Computed values

Cd2STe (Pmc21), (010) surface, 22.5 Å film by HISS+SOC → theoretical energy gap 1.69 eV
(010)-oriented orthorhombic ordered Mg<sub>0.5</sub>Zn<sub>0.5</sub>S surface (Pmc2<sub>1</sub>), 13.5 Å film by PBEsol+D3 → theoretical energy gap 2.59 eV